Computed values

HSE06 on r2SCAN geometries gives an O atom (bonded to 1 In, 1 Ga and 2 Zn; 3.02 Å from the defect) at an O vacancy (charge 0; the missing O was bonded to 1 Ga and 3 Zn; nearest metals Zn at 1.7 Å, Ga at 1.8 Å, Zn at 2.2 Å, Zn at 3.3 Å and Zn at 3.5 Å) in low-density amorphous InGaZnO4 (5.53 g/cm³) (remark: such values missed their lab check; a learned potential made the glass) a ¹⁷O quadrupolar coupling constant C_Q of -1.39 MHz.